We ran DFT (PBE) on orthorhombic HgZnSTe (Pmm2) (+1.6% (001) biaxial strain) (remark: without LO-TO splitting) and found that its top optical phonon is 218 cm-1.
When CrTiMoN3 (P3m1) is calculated with DFT (PBE), the volume is 9.5 Å³/atom.
We ran DFT (PBE) on orthorhombic Ta2NbN3 (Imm2) and found that its density of states within about 0.4 eV of the Fermi level is 0.119 states/eV per atom.
We ran DFT (r2SCAN) on 9R-barium germanate (R-3m) (remark: doubtful: it includes the strain energy of another functional's geometry) and found that its energy of formation is -2.42 eV/atom.